DFT results

With HSE06, we obtain for an As_P (q = 0) center in orthorhombic In₃GaP₂As₂ (Fmm2) (32-atom simulation cell) a calculated maximum bandgap in the neighbourhood of the Fermi energy of 0.989 eV and a calculated energy of the lowest unoccupied state relative to the highest occupied state of 0.989 eV.
With LDA, we obtain for a Se_I center in a sheet of La₂GeI₂ (1 in every 14 substituted) a calculated maximum bandgap in the neighbourhood of the Fermi energy of 0.280 eV and a calculated energy of the lowest unoccupied state relative to the highest occupied state of 0.000 eV.
With PBEsol, we obtain for a Ga_C center in rhombohedral Sc₂C₃N₆ (R3̄c) (1 in every 12 substituted) a calculated maximum bandgap in the neighbourhood of the Fermi energy of 3.074 eV and a calculated energy of the lowest unoccupied state relative to the highest occupied state of 0.000 eV.
Calculations on a Cd_Sc (q = 0) center in cubic Sc₄CdZnO₈ (F4̄3m) (28-atom simulation cell) with AM05+U (remark: doubtful: the moment doesn't fit the electron count, so bands are partly filled on this k-mesh) yield a calculated maximum bandgap in the neighbourhood of the Fermi energy of 2.687 eV and a calculated energy of the lowest unoccupied state relative to the highest occupied state of 0.000 eV.